- rhombohedral Na3LaSe3 (No. 148): HSE06 hybrid DFT energy at which optical absorption first reaches 10 per micrometre 3.821 eV, 589 nm reflectivity 14.80 %, RI at 589 nm 2.251, extinction coefficient k at 589 nm 0.000, RI at 193 nm 2.034, extinction coefficient k at 193 nm 1.452